Computed values

compound	space group	case	functional	remark	result
4H-silicon carbide	-	(H_i–P_C) defect complex, 4H polytype, charge 0, Cs symmetry, local vibrational mode: the 3rd highest of 3	r²SCAN	-	harmonic frequency ω 1340 cm-1; harmonic wavenumber with deuterium substituted for the hydrogen atom of the defect 998 cm-1
the aqueous cleavage of the Si-O bond of Si(CH3)3-OSi(OH)3 (a cluster model of a silylated oxide or low-k film) by water (helped by H3PO4)	-	3 further explicit waters, etchant at 1 mol/L, direct path with no adduct	LC-ωPBE-D3(BJ)/SMD//B3LYP-D4	this method missed its lab check; the change with temperature is unreliable	log10 k (Eyring, per bond, k in s⁻¹, 80 °C, 1 M etchant) -3.3; log10 k (Eyring, per bond, k in s⁻¹, 160 °C, 1 M etchant) -2.3
N occupying the oxygen site in a-InGaZnO4 cooled from the melt at 3 K/ps	-	O site originally coordinated by three Ga at 1.89, 1.89 and 1.92 Å, Fermi level at the CBM, relative to ½N2 and ½O2	r²SCAN	a learned potential made the glass; not checked against measurements, and a related check on crystals missed; one site in one model; includes a lasting rearrangement of the glass	formation energy at charge +1 4.97 eV
dissociative electron ionisation of an isolated CH2ClBr molecule into CH2Br⁺, atomic chlorine and 2 outgoing electrons	-	-	PBE0-D3(BJ)//ωB97X-D3(BJ)	-	minimum energy thermochemically required for the reaction at 0 K 12.05 eV
HfSi(210) surface reaction SiBrCl* → SiBr* + Cl* (Si-terminated slab, cell edges b < c < a)	-	-	rev-vdW-DF2	not checked against measurements	reaction energy relative to isolated adsorbed species, without coadsorbate interactions -0.27 eV
an isolated pair of neutral N and Te atoms	-	lowest electronic state found, relative to the separate atoms	scalar-relativistic LDA	not checked against measurements	pair interaction energy at an interatomic distance of 1.6 Å -2.926 eV; pair interaction energy at an interatomic distance of 1.8 Å -4.402 eV
amorphous In-Ga-Zn oxide (In:Ga:Zn = 3:1:1)	-	Ga atom (bonded to 4 O at 1.84 to 1.88 Å), defect-free, quenched sample 3	r2SCAN with semicore states	such values missed their lab check; a learned potential made the glass	C_Q(⁷¹Ga) -18.6 MHz
N interstitial inside the layer of free-standing monolayer 2H-MoTe2	-	-	dielectric-dependent range-separated hybrid r2SCAN	a charge is only barely stable	lowest-energy charge state for a mid-gap Fermi level 0.00 e; maximum stable defect charge q_max 1 e; lower end of the range of stable charges -1 e
AlN (wurtzite), Ca content 4.17% and Sn content 4.17% of cation sites	-	cell and ions relaxed to zero stress, single Al44Ca2Sn2N48 SQS cell	GGA-PBEsol	-	c-axis longitudinal speed of sound under open-circuit conditions 10.03 km/s
amorphous SiO2	-	reaction Si-O + HCl → Si-Cl + H-O of one molecule with one Si-O bond, at one 1.63 Å bond picked for a low product, with the attacked Si bonded to 4 O, and the leaving O to 2 Si at an angle of 143° to the bond, at the transition state	r2SCAN+rVV10	a learned potential made the glass	imaginary normal-mode frequency with the remainder of the glass matrix immobilized 206 cm-1; Si–O distance for the scissile bond (attacked to departing atom) 1.82 Å; d(Si–Cl) between the attacked atom and the Cl from the molecule 2.65 Å; distance between the attacking molecule's chlorine and the transferring hydrogen 1.64 Å; O(leaving)–H(transferred) distance 1.12 Å
gaseous PH2Et	-	name: ethylphosphine	r2SCAN-D4//ωB97X-D3(BJ)	this method's mean absolute error is over its lab check's limit	VIE 9.24 eV
P42/nmc tetragonal modification of ZrO2	-	in-plane cell vectors of the polar phase's (111) plane scaled by -3% biaxial strain, own orientation of lowest energy	r²SCAN	not checked against measurements; the tetragonal cell is distorted, and is tetragonal only on average	one third of the trace of the optical dielectric tensor 4.81
aqueous cleavage of the Si-O bond of Si(OSiH3)2(SiH3)-OSiH3 (a cluster model of silicon's native oxide) by water	-	3 additional explicit water molecules, pure water, associative mechanism	PBE0-D3(BJ)/SMD//B3LYP-D4	this method missed its lab check; the change with temperature is unreliable	log10 of the pseudo-first-order Eyring rate constant per bond in s⁻¹ at 80 °C in pure water -2.4; log10 of the pseudo-first-order Eyring rate constant per bond in s⁻¹ at 160 °C in pure water -1.6
CO2 adsorbed on the Si-terminated NbSi2(10-12) surface	-	-	detailed balance with unit sticking on rev-vdW-DF2	this method missed its lab check on binding energies; the surface itself rearranges; some starts fell apart, so it may be short-lived	log10(k_d/s⁻¹) for desorption at 200 °C 10.2; log10(k_d/s⁻¹) for desorption at 300 °C 11.2; log10(k_d/s⁻¹) for desorption at 400 °C 11.8
reaction Mo(CH2CHCH2)Cp(CO)2* → Mo(CH2CCH2)Cp(CO)2* + H* on Mo(321)	-	-	harmonic transition-state theory on optB88-vdW//rev-vdW-DF2	the same calculation in rev-vdW-DF2 missed its lab check on barriers; the barrier may be too low, as DFT didn't follow the whole path; the barrier may be far too high, as the path may not begin at the reactant's lowest pose	lg(k_fwd/s⁻¹) at 200 °C 7.2; lg(k_fwd/s⁻¹) at 300 °C 8.2; lg(k_fwd/s⁻¹) at 400 °C 9.0; log10 of the backward rate constant in site⁻¹ s⁻¹ at 300 °C and unit coverages 2.7; log10 γ at 300 °C, γ = reaction probability per gas-surface collision 0.0
substitutional N at the O site in a-InGaZnO with In:Ga:Zn = 1:3:2	-	at the oxygen site whose three bonds to gallium measured 1.85, 1.87 and 1.89 Å before defect formation	HSE	a learned potential made the glass; not checked against measurements, and a related check on crystals missed; one site in one model	ΔE for filling V_O with ½N2 (q = 0 → -1, E_F = E_CBM, negative if favorable) -1.27 eV; ΔE for filling V_O with ½N2 (q = +2 → -1, E_F = E_CBM, negative if favorable) -1.01 eV
second intermediate in the aqueous cleavage of the Si-O bond of Si(OH)3-OAl(OH)2(H2O) (a cluster model of a silicate of Al) by HF with H3O⁺	-	3 further explicit waters, etchant at 1 mol/L, its parts already together, associative path; at this point: adduct	ωB97M-V/SMD//B3LYP-D4	-	Si(central)–O(leaving) Wiberg index 0.40; intrinsic atomic orbital (IAO) charge on the Si center 1.93 e; intrinsic atomic orbital (IAO) charge of the departing oxygen -0.86 e; Si–F Wiberg index for the newly created bond 0.52
short-circuited Cu(110)/Hf0.5Zr0.5O2(001)/Cu(110) capacitor with a polar Pca2_1 film	-	8-cation-layer film, cation-ordered, fcc Cu electrodes strained to the film's lattice, monodomain, sharp interfaces, polarization referenced to the cubic fluorite phase	PBEsol with a finer k-mesh on r2SCAN+rVV10 geometries	the same calculation in r2SCAN+rVV10 missed its lab check; includes any change in the interface's bonding	n-type SBH difference between polarization states (away from minus toward the electrode) -0.10 eV
SrNi2As2	I4/mmm	r2SCAN structure	r2SCAN + Boltzmann transport with a constant mean free path	this method missed its lab check; the bands' parts of the mean Hall coefficient nearly cancel, so unequal scattering could change even its sign; so anisotropic that a polycrystal's value can lie far from the mean	apparent carrier conc. n_Hall at 295 K (from magnitude of avg. R_H) 85.3 ×10²² cm⁻³; Hall mobility μ_H at 295 K per nanometer of mean free path 0.0612 cm²/Vs
gaseous InCl(NMe3)	-	name: chloro(trimethylamine)indium	ωB97M-V without VV10//ωB97X-D3(BJ)	not checked against measurements	orientationally averaged static electronic polarizability 16.4 Å^3
a-In-Zn-O (cation ratio In:Zn = 2:1)	-	Zn atom (bonded to 4 O; 3.77 Å from the defect) at interstitial H (charge -1; as H on metal; nearest metals Zn at 1.6 Å, Zn at 1.7 Å, In at 3.0 Å, Zn at 3.3 Å and In at 3.4 Å)	r²SCAN	not checked against measurements; a learned potential made the glass; usually not the lowest form at this charge; without the cell's charged background, about 0.2 eV higher per unit of positive charge; with the core hole its sign may differ	Zn 1s BE shift (initial state only) vs. mean Zn BE of the defect-free film -0.07 eV; ΔE_B(Zn 1s, initial state) with respect to the same site in the defect-free cell -0.02 eV
In-Ga-Zn oxide (amorphous, 3:1:2 metal atomic ratio)	-	In atom (neighbours O at 2.05, 2.13 and 2.18 Å; nearest metal Zn at 2.91 Å; 1.82 Å from the defect) with the most spin in its sphere at an O vacancy (charge +1; the missing O was bonded to 1 In, 2 Ga and 1 Zn; nearest metals In at 1.8 Å, Ga at 2.1 Å, Zn at 2.1 Å, Ga at 2.2 Å and In at 3.8 Å)	HSE06 on r2SCAN geometries	not checked against measurements; a learned potential made the glass; it may ionize in a larger cell; this method's Ga and In couplings were 30 to 70% too small in two measured radicals; the isotropic part lacks core polarization; this form is never the stable one in HSE06	Fermi contact term for ¹¹⁵In 5913 MHz; ¹¹⁵In hyperfine coupling tensor principal component (smallest in magnitude) 5819 MHz; principal value of A(¹¹⁵In) with the second-largest magnitude 5823 MHz; strongest principal hyperfine coupling to the indium-115 nucleus 6096 MHz
Mn:ZrO2 in the antipolar Pbca phase, 3.12 cation% Mn, with compensating V_O on 1.56% of O sites	-	cell and ions relaxed to zero stress, single Zr31MnO63 SQS cell	r2SCAN+rVV10	-	V/N_cation 33.69 Å^3; total spin magnetic moment per cell, from a ferromagnetic starting configuration 5 μ_B
the gas-phase reaction Mo(PhEt)(CO)3 → Mo(PhEt)(CO)2 + CO	-	PhEt: ethylbenzene	ωB97M(2)//PBE0-D3(BJ)	this method missed its lab check	ΔH_diss(298 K) of the bond 217.5 kJ/mol
monolayer SnS2 on monolayer H-MoTe2 in antiparallel AbA BaC stacking	-	site order bottom to top, uppercase = anion, coherently strained layers	optB86b-vdW	not checked against measurements; rough, as the gap is nearly or fully closed	Δφ (electrostatic potential in vacuum, above minus below) -225.6 mV; rigid-layer shear mode frequency 19.6 cm-1; interlayer breathing mode of rigid layers 30.4 cm-1
O vacancy–N complex near the amorphous Al2O3/bixbyite In2O3(001) interface	-	located in bixbyite-type In2O3 at a distance of 7.3 Å from interface 1	HISS	one site in one model; includes a wider rearrangement of the stack; not checked against measurements	energy gained by binding a free N atom with the Fermi level at the top of the valence band of bixbyite In2O3 3.08 eV
SiH3SiH2SiH2* → SiH3SiH2* + SiH2* over the Si-terminated (011) facet of RhSi (MnP-type structure, b < a < c)	-	-	r2SCAN+rVV10//rev-vdW-DF2	the same calculation in rev-vdW-DF2 missed its lab check; the saddle has no imaginary mode on a rigid slab	activation energy from the adsorbed reactant 0.72 eV
bare NiSi(010) surface, indexed in Pnma with b as the shortest axis	-	tricarbonyl(trimethylenemethane)ruthenium adsorbed on a full inhibitor layer of aniline (bound by aniline → C6H6N* + H*; 2.7 per nm²), less one molecule per cell,, lateral cell area: 1.13 nm²	optB88-vdW//r2SCAN+rVV10	not checked against measurements; the slab has a lower form	molecular adsorption energy (negative if bound) -1.02 eV
isolated system of one neutral neon atom and one neutral nickel atom	-	lowest state identified, atoms colliding head-on, vs. initial relative kinetic energy	scalar-relativistic LDA	not checked against measurements	turning-point distance for a collision energy of 1000 eV 0.4077 Å; turning-point distance for a collision energy of 3000 eV 0.2652 Å
splitting of Ti(NH)F2* into TiF2* + NH* on the mixed nitrogen/titanium-terminated TiN(100) surface	-	-	optB88-vdW//rev-vdW-DF2	the same calculation in rev-vdW-DF2 missed its lab check; the barrier may be too low, as DFT didn't follow the whole path	activation energy from the adsorbed reactant 2.40 eV
wurtzite GaN with Y on 41.7% of the cation sites	-	stress-free, one quasi-random Ga28Y20N48 cell	r2SCAN+rVV10	-	mean basal-plane Born effective charge of Ga (⊥ c) 2.74 e; average cc component of the Born effective charge tensor of Ga 2.78 e; mean basal-plane Born effective charge of Y (⊥ c) 3.16 e; average cc component of the Born effective charge tensor of Y 3.40 e; mean basal-plane Born effective charge of N (⊥ c) -2.92 e; average cc component of the Born effective charge tensor of N -3.04 e
clean (111) surface of copper	-	C atom (bonded to 3 H, and to 3 Cu of the surface) of intact adsorbed CH3, surface coverage 1.14 nm⁻²	RPBE ΔSCF on r2SCAN+rVV10 geometries	-	BE(C 1s) relative to the Fermi edge with single-line experimental calibration 283.72 eV